1. Ni1 Rh4 [R3̄m, no. 166], (101̄1)-oriented surface, 9.2 Å thick film: WC E_vac − EF 4.70 eV
2. L12 Ni₃Sn [Pm3̄m, no. 221], Y_Sn, 1/8 substitution: OFR2 (remark: doubtful: it includes the strain energy of another functional's geometry) substitution energy E_sub 0.09 eV